[optB88-vdW] Sc₃ZrGe₂C₂ (P3m1), Ti on the Sc site (site 1 of 3), 1 out of 12: electronic density of states near the Fermi level (within about 0.4 eV) = 0.284 states/eV per atom
[AM05] Mg₇Au₂In (I4/mmm): electronic density of states near the Fermi level (within about 0.4 eV) = 0.373 states/eV per atom
[DFT (PBEsol)] TaPd₆Zn (P4/mmm), neutral missing Zn atom, periodic cell with 32 atoms: electronic density of states near the Fermi level (within about 0.4 eV) = 0.637 states/eV per atom
[AM05] SrPtGa (P6̄m2), neutral C in an interstitial position, periodic cell with 24 atoms: electronic density of states near the Fermi level (within about 0.4 eV) = 0.623 states/eV per atom
[DFT (PBEsol)] Ca8Y (I4/mmm), neutral Ca vacancy (next to 10 Ca and 2 Y), 27-atom cell: electronic density of states near the Fermi level (within about 0.4 eV) = 1.456 states/eV per atom
[DFT (PBEsol)] Sc₃InS (Pm3̄m), neutral In-on-S antisite defect, periodic cell with 40 atoms: electronic density of states near the Fermi level (within about 0.4 eV) = 0.552 states/eV per atom
[DFT (PBEsol)] Ir₂ZnAl (P4/mmm), Cu on the Ir site, 1 out of 16: electronic density of states near the Fermi level (within about 0.4 eV) = 0.275 states/eV per atom
[r2SCAN+SOC] Pd₇SiAl₈ (Cmmm), intermediate pair configuration: electronic density of states near the Fermi level (within about 0.4 eV) = 0.252 states/eV per atom
[DFT (PBEsol)] TiTaW₆ (P4/mmm), Pb on the Ta site, 1 out of 4: electronic density of states near the Fermi level (within about 0.4 eV) = 0.612 states/eV per atom
[DFT (PBEsol)] Ca₂Pd₄AlGe₃ (P4̄m2): electronic density of states near the Fermi level (within about 0.4 eV) = 0.505 states/eV per atom
[r2SCAN meta-GGA] Pd8GaGe2 (Immm), Cd substituting for Pd (next to 2 Ga, 2 Ge and 7 Pd), 4.17% Cd: electronic density of states near the Fermi level (within about 0.4 eV) = 0.303 states/eV per atom
[r2SCAN meta-GGA] A15 V₃Pd, As on the Pd site, 1 out of 8: electronic density of states near the Fermi level (within about 0.4 eV) = 1.111 states/eV per atom
[MS-PBEl] HfSe (P6₃/mmc): electronic density of states near the Fermi level (within about 0.4 eV) = 0.343 states/eV per atom
[HSE06 hybrid DFT] Hf₃Co₆B₃SiGe₂ (Fmm2): electronic density of states near the Fermi level (within about 0.4 eV) = 0.264 states/eV per atom, alloy formation enthalpy from the I4mm parent compounds HfCo₂BSi and HfCo₂BGe = 3.125 meV/atom
[r2SCAN+SOC] Si₁₁C₃ (Cm): electronic density of states near the Fermi level (within about 0.4 eV) = 0.116 states/eV per atom
[HISS] Ge₁₀Si₅C (P1), neutral missing Ge atom (site 10 of 10), periodic cell with 32 atoms (remark: doubtful: the average over energy may be far from the value at the Fermi level itself, and can even change the other way): electronic density of states near the Fermi level (within about 0.4 eV) = 0.041 states/eV per atom
[DFT (PBEsol)] Cr₆GaGe (Pm3̄), Pb on the Ga site, 1 out of 4: electronic density of states near the Fermi level (within about 0.4 eV) = 0.746 states/eV per atom
[TM] W₂Cr₂CN₃ (P6̄m2), neutral C self-interstitial, periodic cell with 32 atoms: electronic density of states near the Fermi level (within about 0.4 eV) = 0.597 states/eV per atom
[AM05] Sr₂Pt₆BP (R3̄m): electronic density of states near the Fermi level (within about 0.4 eV) = 0.366 states/eV per atom
[SOGGA11] Ge₅Si₂C (Cm), neutral missing C atom, periodic cell with 32 atoms: electronic density of states near the Fermi level (within about 0.4 eV) = 0.177 states/eV per atom
[r2SCAN meta-GGA] Nb₃WVC₅ (R3m), neutral missing Nb atom (site 2 of 3), periodic cell with 40 atoms: electronic density of states near the Fermi level (within about 0.4 eV) = 0.389 states/eV per atom
[r2SCAN meta-GGA] Y₂CuNi₃Ge₄ (P4̄m2), Pb on the Ge site (site 2 of 3), 1 out of 12: electronic density of states near the Fermi level (within about 0.4 eV) = 0.432 states/eV per atom
[BEEF-vdW] discandium carbide (R3̄m): electronic density of states near the Fermi level (within about 0.4 eV) = 0.748 states/eV per atom
[MS-B86bl] Co₃Ni₄Al₇ (Pm), neutral missing Al atom (site 1 of 7), periodic cell with 28 atoms: electronic density of states near the Fermi level (within about 0.4 eV) = 0.505 states/eV per atom
[HSEsol] Hf₃TiIn (Cmcm): electronic density of states near the Fermi level (within about 0.4 eV) = 0.683 states/eV per atom
[HSE06 hybrid DFT] MnIrPt2 (P4/mmm), Ag substituting for Ir, 1 in 8: electronic density of states near the Fermi level (within about 0.4 eV) = 0.537 states/eV per atom, spin polarisation in the vicinity of the Fermi level = 1.09 %, cell spin magnetic moment = 0.933 μB, highest spin moment of any atom = 4.347 μB
[HSE06 hybrid DFT] In₆Se₃S₂ (C2/m), neutral missing Se atom (6-fold site), periodic cell with 33 atoms: electronic density of states near the Fermi level (within about 0.4 eV) = 0.266 states/eV per atom
[DFT (PBEsol)] Ta₂V₃Mo (R3̄m), Cr on the vanadium site, 1 out of 12 (remark: doubtful: the average over energy may be far from the value at the Fermi level itself, and can even change the other way): electronic density of states near the Fermi level (within about 0.4 eV) = 0.638 states/eV per atom
[DFT-LDA] HfVMn₄ (F4̄3m), Ta on the Hf site, 1 out of 4: electronic density of states near the Fermi level (within about 0.4 eV) = 1.516 states/eV per atom
[LDA (VWN)] Y8SbAs3Te4 (R-3m), neutral Te vacancy (site 1 of 2), 32-atom cell: electronic density of states near the Fermi level (within about 0.4 eV) = 0.423 states/eV per atom
[DFT (PBEsol)] TiTaNb (P3m1), neutral missing Ta atom, periodic cell with 27 atoms: electronic density of states near the Fermi level (within about 0.4 eV) = 1.435 states/eV per atom
[HSEsol] Al2AsSb (Cm), Se substituting for Sb (site 1 of 3), 1 in 8: electronic density of states near the Fermi level (within about 0.4 eV) = 0.210 states/eV per atom